When a vacancy of Zn in wurtzite ZnO [P63mc] (charge 0, spin 1, about Cs symmetry, nucleus: O with 4 Zn at 1.95 to 1.99 Å, 3.02 Å from the atom with the most spin, mean of 2 alike) is calculated with HSE06, the p-orbital spin population in the atom's PAW sphere is 0.030 electrons.

When CH3Cl(a) → CH3(a) + Cl(a) on the Si-terminated (111) face of CoSi2 is calculated with optB88-vdW//rev-vdW-DF2 (remark: the same calculation in rev-vdW-DF2 missed its lab check), the forward activation barrier from the adsorbed reactant is 1.00 eV and the TS energy vs. gas-phase reactant is 0.66 eV.